DFT results

According to r²SCAN with HSE06 band edges, an oxygen-for-phosphorus substitution (O(P)) in RuSi4P4 (space group No. 1) (site 1a at 0.77 0.64 0.56) (remark: further charges may be stable) has a transition level ε(+/-) measured from the VBM of 1.51 eV and a transition level ε(+/-) measured down from the CBM of 0.73 eV. At the r²SCAN with HSE06 band edges level, Na on Si's site in 3C-SiC (space group F-43m) (remark: further charges may be stable) shows a transition level ε(0/-) measured from the VBM of 1.82 eV, a transition level ε(0/-) measured down from the CBM of 0.41 eV, a transition level ε(-/2-) measured from the VBM of 2.20 eV and a transition level ε(-/2-) measured down from the CBM of 0.03 eV. At the r²SCAN with HSE06 band edges level, a germanium-for-phosphorus substitution (Ge(P)) in BaP10 (space group No. 36) (site 4a at 0 0.41 0.22) shows a transition level ε(+/0) measured from the VBM of 0.60 eV, a transition level ε(+/0) measured down from the CBM of 1.35 eV, a transition level ε(0/-) measured from the VBM of 0.83 eV and a transition level ε(0/-) measured down from the CBM of 1.11 eV. At the r²SCAN+rVV10 with HSE06 band edges level, a phosphorus-for-selenium substitution (P(Se)) in BiSiSe3 (space group No. 148) shows a transition level ε(0/-) measured from the VBM of 0.02 eV and a transition level ε(0/-) measured down from the CBM of 1.28 eV. According to DD-RSH-CAM, Si on Se's site in Mg2SiSe4 (space group Pnma) (site 8d at 0.17 0.52 0.25) (remark: further charges may be stable) has a transition level ε(0/-) measured from the VBM of 2.39 eV, a transition level ε(0/-) measured down from the CBM of 1.18 eV, a transition level ε(-/2-) measured from the VBM of 2.91 eV and a transition level ε(-/2-) measured down from the CBM of 0.65 eV. At the r²SCAN with HSE06 band edges level, a hydrogen interstitial (H(i)) in TiSi2-type Al2Ru shows a transition level ε(+/0) measured from the VBM of 0.58 eV and a transition level ε(+/0) measured down from the CBM of 0.01 eV. According to r²SCAN with HSE06 band edges, a thallium-for-lead substitution (Tl(Pb)) in macedonite (PTO) (remark: further charges may be stable) has a transition level ε(+/-) measured from the VBM of 0.67 eV and a transition level ε(+/-) measured down from the CBM of 2.39 eV. At the DD-RSH-CAM level, a hydrogen interstitial (H(i)) in Bi2Ca4O (space group No. 139) shows a transition level ε(+/-) measured from the VBM of 0.42 eV and a transition level ε(+/-) measured down from the CBM of 1.13 eV. According to r²SCAN+rVV10 with HSE06 band edges, a hydrogen interstitial (H(i)) in monoclinic silicon arsenide (space group No. 12) has a transition level ε(+/-) measured from the VBM of 0.71 eV and a transition level ε(+/-) measured down from the CBM of 0.82 eV. According to HSE06 hybrid DFT, interstitial Cl in rutile TiO2 (space group P42/mnm) has a transition level ε(+/-) measured from the VBM of 2.05 eV and a transition level ε(+/-) measured down from the CBM of 1.35 eV. At the HSE06 hybrid DFT level, the copper self-interstitial (Cu(i)) in chalcopyrite copper indium diselenide shows a transition level ε(+/0) measured from the VBM of 0.86 eV and a transition level ε(+/0) measured down from the CBM of 0.00 eV. At the r²SCAN with HSE06 band edges level, a boron-on-beryllium antisite (B(Be)) in BeNa2B2O5 (space group No. 15) shows a transition level ε(+/0) measured from the VBM of 5.18 eV and a transition level ε(+/0) measured down from the CBM of 1.58 eV.